Ir2Rh2Cu in Cm, at 5 GPa / r²SCAN / maximum distance from Cu to its first-shell neighbors 2.674 Å / relative volume change -1.633 %
Cu2Pt2AsPS4 in Cm, pressurized to 8 GPa / r²SCAN / maximum distance from Cu to its first-shell neighbors 2.235 Å / relative volume change -5.479 %
chalcostibite CuSbS2, under biaxial strain of -1.6% in the (001) plane / HSE / maximum distance from Cu to its first-shell neighbors 2.326 Å / out-of-plane strain normal to (001) 1.267 %
wurtz-stannite CdCu2SiS4, uniaxial [010] strain of -0.75% / r²SCAN / maximum distance from Cu to its first-shell neighbors 2.317 Å / average lateral strain 0.225 %
CuSi2P3 in Imm2, -1% biaxial strain in the (100) plane / r²SCAN / maximum distance from Cu to its first-shell neighbors 2.249 Å / out-of-plane strain normal to (100) 0.655 %
AuCuPd2V6 in Amm2, uniaxial [001] strain of -1% / r²SCAN / maximum distance from Cu to its first-shell neighbors 3.181 Å / average lateral strain 0.419 %
Cu2SnS3 in Imm2, at 3 GPa / r²SCAN / maximum distance from Cu to its first-shell neighbors 2.292 Å / relative volume change -3.604 %
CuCd2Ti6 in Fmmm, uniaxial [010] strain of +1.5% / r²SCAN / maximum distance from Cu to its first-shell neighbors 3.021 Å
CuGeF6 in P-1 / HSE / maximum distance from Cu to its first-shell neighbors 1.938 Å
Sc3NiCu2 in Cmmm, -1.5% biaxial strain in the (001) plane / r²SCAN / maximum distance from Cu to its first-shell neighbors 2.810 Å / out-of-plane strain normal to (001) 1.679 %